First-principles data

According to r2SCAN+D3(BJ)-ATM, monoclinic Au3 Sb1 Sn2(001) surface (C2/c) (slab thickness = 9.5 Å) has a WF of 4.33 eV.

According to r2SCAN, Nb_Ti in Heusler TiCo₂Al (on 1 of 8 sublattice sites) has a length of lattice vector a of 5.819 Å, an average distance from the dopant site to its 8 nearest neighbors of 2.530 Å and a volumetric strain based on volume per atom of 1.031 %.

At the WC level, tetragonal Pd1 Ta1 (P4/mmm) shows a V/N of 15.8 Å^3/atom.

At the r2SCAN level, Oᵢ× in tetragonal Ba2 O6 Ru1 Ti1 (I4/mmm) (30-atom simulation cell, with respect to the elemental phases) shows a formation enthalpy of 2.24 eV.

According to r2SCAN+rVV10, triclinic Ba1 Cr1 F8 Sr2(110) surface (P-1) (slab thickness = 7.1 Å) has an electron affinity χ of 2.02 eV.

At the r2SCAN level, monoclinic Cu1 Ni2(001) surface (C2/c) (slab thickness = 8.1 Å) shows a mean density of states in a window of roughly ±0.2 eV centred on E_F of 1.056 states/eV per atom, a spin polarisation in the vicinity of the Fermi level of -69.14 % and a largest local magnetic moment (spin contribution) of 0.808 μB.

According to PBEsol, orthorhombic K2 Li2 Sn1 Te4 (Fmm2) has a wavenumber of the lowest-lying optical phonon at the Brillouin zone centre (negative if imaginary) of 42.22 cm⁻¹.

At the HSE06 level, Nb_Hf (site 3 of 3) in monoclinic ordered Hf₀.₇₅Ti₀.₂₅O₂ (Pm) (on 1 of 12 sublattice sites) shows a calculated maximum gap around the Fermi energy of 2.180 eV, a calculated E_LUMO − E_HOMO of 1.784 eV, a net μ_spin per cell of 1 μB and a largest local magnetic moment (spin contribution) of 0.688 μB.

At the mBEEF level, Cs2SnHgBr6 (R-3) shows a calculated energy band gap of 0.39 eV.

According to MACE-MPA-0 (machine-learned potential), a neutral Sc interstitial in Sc2S3 (R-3) (30-atom cell, S-rich) has a formation enthalpy of 2.63 eV.

According to r2SCAN, orthorhombic ordered In₀.₂Ga₀.₈As₀.₈Sb₀.₂(100) surface (Imm2) (slab thickness = 4.1 Å) has an ionization potential (IP) of 5.11 eV.

At the PBEsol level, tetragonal Hf1 Pt2 Sc1 Sr1(100) surface (I-4m2) (slab thickness = 6.8 Å) shows a WF of 3.54 eV.